Q: What does DFT-r2SCAN give for La2Pd3AuAs4 in P-4m2?
A: The abs(CQ) for Au is 14.4 MHz and the highest Au NQR frequency is 7.20 MHz.

Task: estimate the r2SCAN + spin-orbit coupling result for W₃Se₂S₄ in #156 (remark: The undoped crystal's own electrons and holes change the coefficient by 10 μV/K or more up to 10¹⁹ per cm³ at 900 K, and the second set's often at heavier doping and lower temperature too. Those values hang on the gap, and on giving electrons and holes the same relaxation time. r2SCAN usually makes a gap too narrow. HSE06 gives these bands a gap of 1.06 eV).
Answer: Sc (undoped, 600 K) -560 μV K⁻¹

Q: What does DFT-HSE06 give for N on O's site in Ba4O3 in P-43m?
A: The (0/−) level relative to the valence band maximum is 0.02 eV and the (0/−) level's depth below the conduction band minimum is 0.43 eV.

Q: What does r2SCAN shifted to the HSE06 gap give for KGaH2 in Cmcm?
A: The coefficient of direct absorption for 589 nm light is 9.3 per μm.

Q: What does r2SCAN + spin-orbit coupling give for CaGa₂P₂ in #194 (remark: The undoped crystal's own electrons and holes change the coefficient by 10 μV/K or more up to 10¹⁸ per cm³ at 600 K and up to 10¹⁹ at 900 K, and the second set's often at heavier doping and lower temperature too. Those values hang on the gap, and on giving electrons and holes the same relaxation time. r2SCAN usually makes a gap too narrow. HSE06 gives these bands a gap of 0.76 eV)?
A: The 900 K thermoelectric power (TEP) without doping is -4 μV K⁻¹.

Task: estimate the r2SCAN with HSE06 band edges result for the point defect Al_Hf in cubic HfV₂O₇ in #205 (at the defect's most favorable μ limit) (remark: further charges may be stable).
Answer: defect formation energy at mid-gap 1.36 eV

Q: What does DFT-r2SCAN give for Ba₂Mg₆Au₃ in #189?
A: The principal component of the electric field gradient at the gold site is -14.9 ×10²¹ V/m², the (Vxx − Vyy)/Vzz at the Au site is 0.76, the abs(CQ) for Au is 198 MHz and the highest Au NQR frequency is 108 MHz.

Task: estimate the r2SCAN + spin-orbit coupling result for Ti₄NbFe in #12.
Answer: orbital contribution to the Fe magnetic moment with spins oriented along [−0.47 0 1] 0.019 μB and orbital moment μL of Fe for b-axis magnetisation 0.019 μB

Q: What does r2SCAN+rVV10 with HSE06 band edges give for Mg₂SiO₄(101) on top of Pb₂ZrTiO₆(110) [perovskite (100)] (remark: this method missed its lab check)?
A: The conduction band step from the substrate to the film is 2.25 eV.

Q: What does r2SCAN+rVV10 shifted to the HSE06 gap give for RbAgPdCl₆ in #149?
A: The RI at 589 nm is 0.94 and the coefficient of direct absorption for 589 nm light is 3.8 per μm.

Q: What does r2SCAN+rVV10 give for La₆AuTe₂ in #189?
A: The principal component of the electric field gradient at the gold site is 23.5 ×10²¹ V/m², the (Vxx − Vyy)/Vzz at the Au site is 0.06, the abs(CQ) for Au is 311 MHz, the highest Au NQR frequency is 156 MHz and the (Vxx − Vyy)/Vzz at the Te site is 0.05.

Q: What does r2SCAN + spin-orbit coupling give for Sr2CaBN3 in P4/mmm?
A: The a-axis electrical conductivity per relaxation time σ/τ of the undoped material at 600 K is 4.4e-05 ×10¹⁸ per Ω m s and the intrinsic σ/τ along c at 600 K is 5.4e-05 ×10¹⁸ per Ω m s.

Task: estimate the r2SCAN + spin-orbit coupling result for Zr₂MnRu₅B₂ in #127.
Answer: Mn orbital moment for magnetization along the c axis 0.018 μB and m_orb(Mn) for M ∥ a 0.022 μB

Task: estimate the r2SCAN+rVV10 result for Au-197 Mossbauer data on AuZrTe₂ in #38.
Answer: quadrupole splitting (QS) at the Au site -0.76 mm/s, principal component of the electric field gradient at the gold site -7.14 ×10²¹ V/m² and (Vxx − Vyy)/Vzz at the Au site 0.03

Task: estimate the r2SCAN + spin-orbit coupling result for LuMn₄Al₈ in #139.
Answer: Mn orbital moment for magnetization along the c axis 0.023 μB and m_orb(Mn) for M ∥ a 0.016 μB

Task: estimate the r2SCAN + spin-orbit coupling result for AgZn₂F₅ in #63.
Answer: 900 K thermoelectric power (TEP) without doping -842 μV K⁻¹